DFT results

At the HSE06 hybrid DFT level, ordered Mg0.5Zn0.25Cd0.25Te (Pm) shows a calculated Eg of 2.38 eV.